Computed values

DFT-HSE06 predicts that a (100) thin film of In2Te (about 9 Å thick) has a density of states within about 0.2 eV of the Fermi level of 0.259 states/eV per atom.
MVS gives an orthorhombic ordered Hf0.5Zr0.375Ti0.125(010) slab (Pmn21) (12.6 Å film) (remark: doubtful) a density of states within about 0.2 eV of the Fermi level of 0.538 states/eV per atom.
DFT-PBEsol gives the (001) surface of Nb3CN2 (Immm) (4.7 Å film) a density of states within about 0.2 eV of the Fermi level of 0.486 states/eV per atom.
DFT-HSE06 gives a (10-10) thin film of Mg5Cu (about 9 Å thick ({11-20} on the underlying hexagonal axes), with Zn for the outermost Mg) (remark: doubtful) a density of states within about 0.2 eV of the Fermi level of 0.347 states/eV per atom.
r2SCAN+SOC predicts that the (110) surface of Sc5RhGa4 (P4/mmm) (9.3 Å film) has a density of states within about 0.2 eV of the Fermi level of 0.693 states/eV per atom.
DFT-r2SCAN gives rhombohedral ordered Sn0.25Ge0.75 (R-3) a density of states within about 0.2 eV of the Fermi level of 0.197 states/eV per atom.
HSE12s predicts that a monoclinic Ag2CuIn4(001) slab (C2/m) (10.8 Å film) (remark: doubtful) has a density of states within about 0.2 eV of the Fermi level of 0.365 states/eV per atom.
DFT-PBEsol gives the (001) surface of SrMg3Cu (P21/m) (13.7 Å film) a density of states within about 0.2 eV of the Fermi level of 0.684 states/eV per atom.